Calculations on the reaction Cl(surface) + 1/2 F2(g) → F(surface) + 1/2 Cl2(g) on Si(100)-(2×1), with one Cl on each dimer atom, after replacing 0.8 Cl per nm² by F (1.18 nm² cell) with HSE06//r²SCAN+rVV10 (remark: r2SCAN+rVV10 missed its lab check on metals) yield a mean energy change of the reaction on going from zero to this coverage of -2.14 eV.

Calculations on fluorinated monoclinic HfO₂ (001) surface with 7.6 F in bridging sites per nm², after 5.7 HF per nm² adsorbed (1.05 nm² surface cell) with HSE06//r²SCAN+rVV10 (remark: a rebuilt layer, which a real surface needn't reach; the starting surface has a lower form) yield a valence band maximum of the slab relative to vacuum of -8.74 eV and an E_CBM − E_vac of the slab of -2.94 eV.

Calculations on F hopping between interstitial positions in Ta₂N in P3̄1m, #162 (highest-D direction, (001) in-plane) with PBEsol + harmonic transition-state theory on rescaled r²SCAN geometries and vibrations (remark: not checked against measurements; most of the impurity would be trapped at vacancies, so a measured diffusivity would be lower; reaching this path from the most stable site may cost more) yield a base-10 logarithm of the diffusivity D (m²/s) at 100 °C of -17.5, a base-10 logarithm of the diffusivity D (m²/s) at 400 °C of -12.6, a base-10 logarithm of the diffusivity D (m²/s) at 800 °C of -10.3, an apparent activation energy of the diffusion coefficient at 400 °C of 0.82 eV and a log₁₀[D₀/(m² s⁻¹)] at 400 °C of -6.5.

With PBEsol ΔSCF on r²SCAN+rVV10 geometries, we obtain for an S atom (in C6H5S; bonded to C, and to 2 Ru of the surface) of reacted PhSH (split into C6H5S (on O and Ru) and H (on Ru)) on (0001) face of ruthenium with 25% of its hcp hollows filled by oxygen in a 2×2 superstructure (θ = 0.99 nm⁻²) (remark: not checked against measurements; other products may be lower) a core-level S 2p3/2 binding-energy shift (relative to S bonded to H and C in gaseous PhSH, after adding the adsorbate-free surface's work function) of -1.82 eV.

Calculations on gaseous HfCl4(py) (py: pyridine) with PBE0-D3(BJ) yield a μ of 7.97 D, an E(HOMO) of -8.49 eV, a calculated H-L gap of 6.09 eV, a zero-point vibrational correction of 252.4 kJ mol⁻¹, an absolute entropy at 298 K (standard state) of 497 J/(mol K) and a harmonic vibrational frequency of the most intense IR band of 367 1/cm.

Calculations on the gas-phase dissociative ionization e⁻ + Si(OEt)2 → Si(OEt) + OEt⁺ (rearranged) + 2 e⁻ with PBE0-D3(BJ)//ωB97X-D3(BJ) (remark: not checked against measurements) yield a thermochemical reaction threshold ΔE(0 K) of 10.90 eV.

With TASK on r²SCAN+rVV10 geometries, we obtain for 2H-stacked MoS₂ (P63/mmc) in which phosphorus substitutes for 2.08% of the sulfur atoms (impurity density 7.7×10²⁰ cm⁻³) (layered bulk, neutral dopants in a periodic supercell, undoped r2SCAN+rVV10 lattice parameters, without SOC) (remark: the same calculation in HSE06 missed its lab check) a rigid-band optical mass of the undoped host at the same hole density of 0.821 m_0 and an unscreened ħω_p (undoped host, rigid bands, same hole concentration) of 1.14 eV.

With RPBE//rev-vdW-DF2, we obtain for an adlayer of Cp on Rh(211) (1.78 nm² cell) (remark: not checked against measurements) an average formation energy per adsorbate at a coverage of 3.9 nm⁻², relative to gas-phase CH₄ and H₂ of 6.42 eV and an average formation energy per adsorbate at a coverage of 4.5 nm⁻², relative to gas-phase CH₄ and H₂ of 6.76 eV.